Computed values

crystal; symmetry; system; functional; remark; result
cubic Mn3Si; Pm-3n; under 8 GPa; PBEsol+SOC; -; magnetic moment per atom 0.4 μB/atom
monoclinic Al5As2N3; C2; -; HSE06; -; formation energy from the elements -0.9 eV atom⁻¹
tetragonal B2MgMn2; I4/mmm; -; r²SCAN; "doubtful: it relaxed to a cell whose proportions differ from the given one's by over 8%; without LO-TO splitting"; highest phonon wavenumber at q = 0 (without LO–TO splitting) 506 1/cm
hexagonal CsSbSn; P6_3mc; -; TPSS; -; hole effective mass mh* harmonically averaged over directions 0.245 mₑ
A15 AuZr3; -; biaxially strained by +1.5% in the (111) plane; r²SCAN; -; "average DOS within approximately ±0.2 eV of the Fermi level 0.966 states/eV per atom; mean in-plane normal stress in the tension-positive convention 2.250 GPa"
monoclinic C20H8S2; P2_1/c; under 6 GPa; SCC-DFTB+LJ (tight binding); -; theoretical min. direct gap 2.063 eV
tetragonal Au5Cu3; P4/mmm; -; LDA; -; volume per atom 14 Å³ per atom
orthorhombic MoP2; Cmc2_1; under 6 GPa; BEEF-vdW; -; volume per atom 14 Å³ per atom
orthorhombic CuHfSn4ZnZr; Pmm2; -; r²SCAN; -; formation energy from the elements -0.3 eV atom⁻¹
Sc2NiB4; Ibam; -; PBEsol; -; formation energy from the elements 0.0 eV atom⁻¹
tetragonal Cu2MgTe4Ti; I-4; -; HSEsol; -; theoretical energy gap 1.4 eV
orthorhombic BaCd3O4; Cmmm; -; MACE-MPA-0 (machine-learned potential); -; volume per atom 15 Å³ per atom
YMnPtP2; I-4m2; -; MACE-MPA-0 (machine-learned potential); without LO-TO splitting; highest phonon wavenumber at q = 0 (without LO–TO splitting) 295 1/cm
cubic CuRuSc2; Fm-3m; -; HSE06; -; "average DOS within approximately ±0.2 eV of the Fermi level 0.464 states/eV per atom; average Fermi velocity 6.696 10⁵ m/s"
rhombohedral Al2O6SnZn; R3; R3 ordered phase, 23% dissimilar pairs; HSE06+BSE; -; refractive index at 589 nm including excitonic effects 1.916
Fe3CoMn2; C2/m; +0.8% biaxial strain in the (001) plane; HSE06; -; "average DOS within approximately ±0.2 eV of the Fermi level 0.385 states/eV per atom; spin polarization P close to the Fermi level -47.14 %; highest spin moment of any atom 3.564 μB"